Computed values

titanium silicide TiSi2 [Fddd, No. 70], randomly placed Al atoms on Si sites, c = 2.9/100 per lattice site, or 4% relative to Si sites only, static ions, directional average by r2SCAN + Kubo-Greenwood on PBEsol geometries (remark: the extrapolation to zero broadening is over 20% unsure) -> residual resistivity ρ0 8.6 uOhm cm, ρ_res/c (c = defect concentration) 3.0 μΩ cm per % of sites
Rh [Fm-3m, No. 225], randomly placed Ge atoms on Rh sites, defect-to-lattice-site ratio 2.9:100, frozen ions, orientationally averaged by LDA + Kubo-Greenwood on PBEsol geometries -> residual resistivity ρ0 10.3 uOhm cm, ρ_res/c (c = defect concentration) 3.6 μΩ cm per % of sites